* ScWMoO₆ in P-31c, trigonal: r2SCAN+U maximum phonon frequency 810 1/cm, average phonon frequency ⟨ω⟩ 384 1/cm, Debye temperature from the mean phonon frequency 737 K, largest gap in the vibrational density of states (VDOS) 64 1/cm, vibrational energy at 0 K 71.4 meV per atom, specific heat c_v at 298 K 0.395 J/g·K
* InBr3 in C2/m: r2SCAN+rVV10 maximum phonon frequency 226 1/cm, highest long-wavelength LO phonon frequency ω_LO 225 1/cm, average phonon frequency ⟨ω⟩ 114 1/cm, Debye temperature from the mean phonon frequency 218 K, largest gap in the vibrational density of states (VDOS) 0 1/cm, vibrational energy at 0 K 21.2 meV per atom